Simulation summary

- CsRbO (F-43m), -1% biaxial strain in the (001) plane: PBEsol D_calc 4.836 g/cm^3, mean nearest-neighbour (NN) spacing 2.968 angstrom, shortest O–neighbor distance in the first coordination shell 2.968 angstrom, longest O–neighbour distance in the first coordination sphere 2.968 angstrom, out-of-plane strain ε⊥ for the (001) orientation 0.240 %
- Sc2GeSiO7 (Cm): mBJ electron effective mass 3.11 m_0